Calculated properties

1. LiAgGa2S4 [I-4]: DFT (PBE) ρ 3.72 g/cm3, decomposition energy (negative if stable) -2 meV per atom, E_coh 3.48 eV/atom
2. Li3Ni2Si2 [R-3m, No. 166]: DFT (r2SCAN) ρ 3.92 g/cm3, decomposition energy (negative if stable) -29 meV per atom, E_coh 3.77 eV/atom, D(E_F) 0.31 per eV per atom
3. La2Bi2Th3O12 [I4/mmm], no spin: r²SCAN+rVV10 ρ 8.78 g/cm3, E_coh 6.86 eV/atom
4. Sm2CoCrO6 [P2_1/c, No. 14]: DFT (r2SCAN) ρ 7.70 g/cm3, decomposition energy (negative if stable) -1 meV per atom
5. SrNi2B2 [C2/c, No. 15]: DFT (r2SCAN) ρ 5.74 g/cm3, decomposition energy (negative if stable) 103 meV per atom, E_coh 4.99 eV/atom, D(E_F) 0.21 per eV per atom
6. CuSO4 [P4/n]: DFT (r2SCAN) ρ 3.16 g/cm3, decomposition energy (negative if stable) 39 meV per atom, E_coh 4.21 eV/atom; vs measured: CuSO4 (Pnma): cohesive energy = 2385.2 kJ/mol (298.15 K, atomisation enthalpy at 298 K); CuSO4 (chalcocyanite, Pnma): density = 3.902 g/cm³ (synthetic, from X-ray cell)
7. Li2PdGe [F-43m, No. 216]: DFT (r2SCAN) ρ 5.86 g/cm3, decomposition energy (negative if stable) -23 meV per atom, E_coh 3.33 eV/atom, D(E_F) 0.33 per eV per atom
8. Cs2Zn3TeS3 [Cm, No. 8]: r²SCAN+rVV10 ρ 4.62 g/cm3, decomposition energy (negative if stable) 30 meV per atom, E_coh 3.12 eV/atom